{"compound": "dissociation of adsorbed CHCCHC into CHCCC* and H* on Al-terminated θ-CuAl₂(001)", "method": "harmonic transition-state theory on r2SCAN+rVV10//rev-vdW-DF2", "remark": "the same calculation in rev-vdW-DF2 missed its lab check on barriers", "log10 of the reverse reaction rate per site in s⁻¹ at unit coverages and 300 °C": 3.8}
{"compound": "reaction Pt(CH3)(Cp)* → Pt(Cp)* + CH3* on Si-terminated PtSi(011) (axes b < a < c)", "method": "harmonic transition-state theory on optB88-vdW//rev-vdW-DF2", "remark": "the same calculation in rev-vdW-DF2 missed its lab check on barriers; the saddle is mainly another motion than the bond's breaking", "log10 of the reverse reaction rate per site in s⁻¹ at unit coverages and 300 °C": -0.8}
{"compound": "reaction Mo((CH3)3CNH)(NH2)* → Mo((CH3)3CNH)(NH)* + H* on Mo/N-terminated β-Mo2N(001)", "method": "harmonic transition-state theory on r2SCAN+rVV10//rev-vdW-DF2", "remark": "the same calculation in rev-vdW-DF2 missed its lab check on barriers", "log10 of the reverse reaction rate per site in s⁻¹ at unit coverages and 300 °C": 1.3}
{"compound": "the reaction MoF3* → MoF2* + F* on Si-terminated hexagonal MoSi2(10-11)", "method": "harmonic transition-state theory on optB88-vdW//rev-vdW-DF2", "remark": "the same calculation in rev-vdW-DF2 missed its lab check on barriers; the saddle has no imaginary mode on a rigid slab; the barrier may be too low, as DFT didn't follow the whole path; the barrier may be far too high, as the path may not begin at the reactant's lowest pose; the path may not begin at the reactant's pose", "log10 of the reverse reaction rate per site in s⁻¹ at unit coverages and 300 °C": 2.7}
{"compound": "reaction Al(CH3)3* → Al(CH3)2* + CH3* on Al/Ni-terminated NiAl(110) precovered with 7.5 Cl per nm²", "system": "0.94 nm² cell", "method": "harmonic transition-state theory on r2SCAN+rVV10//rev-vdW-DF2", "remark": "the same calculation in rev-vdW-DF2 missed its lab check on clean surfaces' barriers; the layer rearranges into a higher form than its reference, and a lower one may exist", "log10 of the reverse reaction rate per site in s⁻¹ at unit coverages and 300 °C": 0.8}
{"compound": "bond scission of adsorbed SiBr₄ that gives SiBr₃* and Br* on molybdenum (321)", "method": "harmonic transition-state theory on rev-vdW-DF2", "remark": "this method missed its lab check on barriers; it probably has a faster way to split; no saddle, as the path falls straight to the products; a reactant or product has no intact minimum", "log10 of the reverse reaction rate per site in s⁻¹ at unit coverages and 300 °C": 0.6}
{"compound": "c-C5* → CCCCC* step on the Rh (211) facet", "system": "ring-C5: a ring of bare carbon atoms", "method": "harmonic transition-state theory on rev-vdW-DF2", "remark": "this method missed its lab check on barriers", "log10 k_r (s⁻¹) for the reverse reaction at 300 °C": -4.0}
{"compound": "reaction SiClN(CH3)2* → N(CH3)2* + SiCl* on Si/Ti-terminated C54-TiSi2(131) (axes a < b < c)", "method": "harmonic transition-state theory on optB88-vdW//rev-vdW-DF2", "remark": "the same calculation in rev-vdW-DF2 missed its lab check on barriers; only an estimate, as no saddle converged; a reactant or product has no intact minimum", "log10 of the reverse reaction rate per site in s⁻¹ at unit coverages and 300 °C": 10.0}